Q: What does r²SCAN give for PbGe2SSe2 (space group P3m1) (remark: doubtful: it includes the strain energy of another functional's geometry)?
A: The formation energy is -0.30 eV per atom.

Task: estimate the r²SCAN result for CsCN (cesium cyanide) (space group #59).
Answer: formation energy -0.41 eV per atom
In experiments on CsCN (Pm-3m), the formation enthalpy is -27 kcal/mol (298 K).

Q: What does BEEF-vdW give for AgCo3Sn3 (space group #8) (remark: doubtful: it includes the strain energy of another functional's geometry)?
A: The formation energy is 0.18 eV per atom.

Task: estimate the r2SCAN+D4 result for AlGa4N2Sb3 (space group #160).
Answer: formation energy 0.05 eV per atom

Q: What does r²SCAN give for AlCuPd2 (space group #225)?
A: The formation energy is -0.64 eV per atom.

Task: estimate the PET-OMat-S (machine-learned potential) result for Co2Cu3Pt2 (space group #107).
Answer: formation energy 0.00 eV per atom

Task: estimate the HSE06 result for Al4As3Ga2N3 (space group #156) (remark: doubtful: it includes the strain energy of another functional's geometry).
Answer: formation energy -0.46 eV per atom

Q: What does r²SCAN give for As3B2PSb2 (space group #8)?
A: The formation energy is 0.09 eV per atom.